Computed values

Within ωB97M-V//r2SCAN+rVV10, RuCpEt(CO)2 adsorbed on amorphous SiO2 with 2.1 OSiMe3 and 2.1 OH per nm² (adsorbed without dissociation, 0.69/nm²) (remark: not checked against measurements; one small patch, and a learned potential made the glass; the surface is metastable, as it has a lower form) is found to have an electronic adsorption energy ΔE_ads, exothermic negative of -0.85 eV.